{"compound": "rhombohedral CrInO3", "space_group": "R3c, rhombohedral", "system": "(11-20) slab", "method": "r2SCAN meta-GGA", "ionization energy [eV]": 5.52}
{"compound": "tetragonal TeV", "space_group": "P4/nmm, tetragonal", "system": "(001) slab", "method": "r²SCAN+rVV10", "ionization energy [eV]": 4.98}
{"compound": "Sr3LaMo3O12", "space_group": "P-1", "system": "(001) surface", "method": "r²SCAN+U", "ionization energy [eV]": 3.65}
{"compound": "tetragonal F2K2O5SrTc2", "space_group": "P4/nmm, tetragonal", "system": "(001) slab", "method": "r2SCAN meta-GGA", "ionization energy [eV]": 1.67}
{"compound": "trigonal Fe6O19Ta4", "space_group": "P-31m, trigonal", "system": "(10-10) slab", "method": "r2SCAN meta-GGA", "ionization energy [eV]": 6.47}
{"compound": "AgGaS2", "space_group": "R-3m", "system": "(11-26) surface", "method": "DFT (PBEsol)", "ionization energy [eV]": 5.50}
{"compound": "trigonal Be2MgP2", "space_group": "P-3m1, trigonal", "system": "(0001) slab", "method": "r2SCAN meta-GGA", "ionization energy [eV]": 4.77}
{"compound": "trigonal O2Pd", "space_group": "P-3m1, trigonal", "system": "(0001) slab", "method": "r²SCAN+rVV10", "ionization energy [eV]": 7.74}
{"compound": "trigonal Cd3S2Se", "space_group": "P-3m1, trigonal", "system": "(01-12) slab", "method": "r²SCAN+rVV10", "ionization energy [eV]": 5.56}
{"compound": "BaHgSnTe4", "space_group": "Ama2", "system": "(110) surface", "method": "r²SCAN+rVV10", "ionization energy [eV]": 5.56}
{"compound": "triclinic O6V5", "space_group": "P-1, triclinic", "system": "(1-10) slab", "method": "r2SCAN meta-GGA", "ionization energy [eV]": 2.68}
{"compound": "cubic B3Ba4KN6", "space_group": "Im-3m, cubic", "system": "(100) slab", "method": "r2SCAN meta-GGA", "ionization energy [eV]": 1.64}